Computed values

DFT-r2SCAN run on cobalt antimony sulfide (No. 198), (100) surface, top layer SbS, then Co finished: occupied surface-state level above the bulk VBM = 0.20 eV, onset of empty surface states below the bulk CB edge = 0.12 eV, mean of the two principal surface stresses (tension positive) = 0.0 N/m
r²SCAN+rVV10 run on kesterite Cu2ZnGeTe4, (001) surface, top layer 2 Te, then CuZn finished: WF = 5.48 eV